1. Mo(cyclo[CCHCHCHCHCH])(C6H6) adsorbed on Mo(110) precovered with 11.4 O per nm², supercell area of 1.75 nm²: rev-vdW-DF2 (remark: this method missed its lab check on clean surfaces; the layer rearranges into a higher form than its reference, and a lower one may exist; the layer has a lower arrangement that the search missed) formation energy referenced to solid Mo and gas-phase CH4 and H2 11.38 eV
2. Rh(cod)Cp adsorbed on Rh(111) precovered with 5.1 O per nm², 1.57 nm² cell, cod: 1,5-cyclooctadiene: rev-vdW-DF2 (remark: this method missed its lab check on clean surfaces) formation energy (against Rh(cod)Cp(g)) -1.46 eV, change in adsorption energy relative to the clean surface (positive = weaker binding) 0.08 eV
3. CH2C(CH)CH2 adsorbed on Ru(0001): optB88-vdW//rev-vdW-DF2 (remark: the same calculation in rev-vdW-DF2 missed its lab check) ΔE_f [CH4(g)/H2(g) reference] 3.04 eV
4. cyclic adsorbate cyclo[CH2CH2CHCHCH] on a Pt(111) slab: r2SCAN+rVV10//rev-vdW-DF2 (remark: the same calculation in rev-vdW-DF2 missed its lab check) ΔE_f [CH4(g)/H2(g) reference] 3.71 eV